Simulation summary

* NaP (P212121), (001) surface, 10.0 Å film: HSE calculated bandgap 1.7 eV
* CrPt$_{5}$ (#123), (110) surface, 7.7-Å-thick slab: r²SCAN (remark: doubtful) work function 5.3 eV
* Li$_{6}$TaNbO$_{8}$ (#2): r²SCAN m$_{e}$* 1.08 mₑ
* beta-magnesium molybdate (#12): GGA-PBEsol (remark: doubtful: two programs disagree under PBEsol) extinction coefficient at 193 nm 0.906
* MnCoPtGa, (110) film, slab thickness of about 8 Å: HSE work function 4.7 eV
* Na$_{2}$AgTl$_{3}$S$_{6}$ (#12): HSE (remark: doubtful: the cell and its end members may not have kept one structure) mixing enthalpy with respect to R$\bar{3}$m AgTlS$_{2}$ and R$\bar{3}$m NaTlS$_{2}$ 1.063 meV per atom
* ScPtGe (#62), (001) surface, 11.1-Å-thick slab: r²SCAN surface energy per unit area 1.8 J/m^2
* orthorhombic H1 K3 O1 S4 W1 (Pmn21, #31), phosphorus on the sulfur site (site 2 of 3), 1-in-16 replacement: HSE cell length a 9.665 Å, unit cell dimension b 6.508 Å, lattice constant c 8.305 Å, mean separation between the doped site and its nearest neighbour (NN) 1.430 Å, relative variation of the volume per atom 0.991 %